HSE run on KCu₂Se₂O₁₀H₂ in C2/m finished: sizes of the largest moments within atomic spheres (Cu) = 0.66 μB
r2SCAN+rVV10 run on NpSc₂Cs₃S₆ in C2/m finished: electron mass (along b) = 0.51 m_e, electron mass (normal to the bc plane) = 0.54 m_e, electron mass (along c) = 0.71 m_e